Calculated properties

Zn3Be12Cu8Zr2Sc4 in I4/mmm, ion: Be, by: vacancy, directions: 1 by r²SCAN (on a learned potential's structures, which DFT didn't relax again where its forces were small, with any size correction from that potential's own relaxations) => V_Be hopping barrier E_mig for the easiest percolating pathway 1.02 eV